{"compound": "Ga replacing As near the interface between an Al2O3 overlayer and cation-terminated In0.5Ga0.5As(001)", "system": "0.7 Å deep in In0.5Ga0.5As from its bottom cation-terminated (001) interface with Al2O3 (interface 2), site with 2 Ga and 2 In nearest neighbors", "method": "DFT-HSE06", "remark": "one site in one model; one charge is only metastable; includes a wider rearrangement of the stack; not converged with the cell's size; its depth differs with its charge; this method missed its lab check; includes rebonding", "defect transition level above the valence band of In0.5Ga0.5As for charge -1 → 0, without lattice relaxation after the transition [eV]": 0.13, "E(q = 0, geometry of q = -1) − E(q = 0, relaxed geometry) [eV]": 0.94, "1D configuration coordinate offset ΔQ, charge states 0/-1 [amu^½ Å]": 34.3}